DFT results

With r2SCAN+D3(BJ), we obtain for the neutral rubidium vacancy (VRb) (8-fold site) in Rb₂AsP₂ in Fmmm (50-atom cell) (remark: doubtful: the moment doesn't fit the electron count, so bands are partly filled on this k-mesh) a total spin moment m_s of the cell of 0.641 μ_B and a largest local magnetic moment (spin contribution) of 0.022 μ_B.

Calculations on strontium replacing lanthanum (SrLa) (site 2 of 2) in W₂La₂O₉ in P1̄ (1 in 4) with GGA-PBEsol yield a total spin moment m_s of the cell of 1 μ_B and a largest local magnetic moment (spin contribution) of 0.393 μ_B.

Calculations on palladium replacing boron (PdB) in zincblende BN (1 in 27) with LAK yield a total spin moment m_s of the cell of 3 μ_B and a largest local magnetic moment (spin contribution) of 1.343 μ_B.

With r²SCAN, we obtain for niobium replacing titanium (NbTi) in TiCr₂NiO₆ in R3 (1 in 4) a total spin moment m_s of the cell of 17 μ_B and a largest local magnetic moment (spin contribution) of 2.622 μ_B.

Calculations on germanium replacing aluminum (GeAl) (site 3 of 3) in Al₃GaIn₄P₈ in Pm (1 in 6) with TASK (remark: doubtful: the moment doesn't fit the electron count, so bands are partly filled on this k-mesh) yield a total spin moment m_s of the cell of 0.556 μ_B and a largest local magnetic moment (spin contribution) of 0.120 μ_B.

Calculations on a neutral H interstitial in Sr4HfO6 in R-3c (44-atom cell) with SOGGA11 (remark: doubtful) yield a total spin moment m_s of the cell of 0.999 μ_B.

With AM05, we obtain for a neutral tellurium-on-cadmium antisite defect (TeCd) in Hg₃CdSe₃Te in R3m (32-atom cell) (remark: doubtful) a total spin moment m_s of the cell of 0.249 μ_B and a largest local magnetic moment (spin contribution) of 0.074 μ_B.

With r2SCAN+D3(BJ), we obtain for vanadium replacing cadmium (site 1 of 6) in Cd₆MgTe₇ in R3m (1 in 18) a total spin moment m_s of the cell of 3 μ_B and a largest local magnetic moment (spin contribution) of 2.675 μ_B.

Calculations on the neutral fluorine vacancy (VF) in CuF₃ in P6₃22 (24-atom cell) with HSE (remark: doubtful: the cells may be in different spin or electronic states, so their differences needn't come from the stated change) yield a total spin moment m_s of the cell of 1 μ_B.

Calculations on lutetium replacing barium (LuBa) in RuLaBa₂O₆ in P1̄ (1 in 6) with r2SCAN+rVV10 (remark: not the ground state) yield a total spin moment m_s of the cell of 8 μ_B.

Calculations on a rhenium substitutional (ReSi) in diamond cubic Si in Fd3̄m (1 in 32) with MN15-L yield a total spin moment m_s of the cell of 1 μ_B and a largest local magnetic moment (spin contribution) of 1.034 μ_B.

With rVV10, we obtain for hafnium replacing calcium (HfCa) in cubic CaSiO₃ perovskite (1 in 8) (remark: doubtful: the moment doesn't fit the electron count, so bands are partly filled on this k-mesh) a total spin moment m_s of the cell of 1.52 μ_B and a largest local magnetic moment (spin contribution) of 1.001 μ_B.

Calculations on bromine replacing fluorine (BrF) (3-fold site) in CrNa₂F₄ in P2₁/c (1 in 16) with GGA-PBEsol yield a total spin moment m_s of the cell of 16 μ_B and a largest local magnetic moment (spin contribution) of 3.186 μ_B.

Calculations on antimony replacing magnesium (SbMg) in CuLaMgP₂ in P3m1 (1 in 6) with TASK (remark: doubtful) yield a total spin moment m_s of the cell of 0.104 μ_B and a largest local magnetic moment (spin contribution) of 0.006 μ_B.

With r2SCAN+rVV10, we obtain for cobalt replacing zinc (CoZn) in chalcopyrite SnZnAs₂ in I4̄2d (1 in 10) a total spin moment m_s of the cell of 3 μ_B and a largest local magnetic moment (spin contribution) of 2.151 μ_B.

With GGA-PBEsol, we obtain for antimony replacing sulfur (SbS) in Cu₂Rb₂STe in Amm2 (1 in 6) a total spin moment m_s of the cell of 1 μ_B and a largest local magnetic moment (spin contribution) of 0.150 μ_B.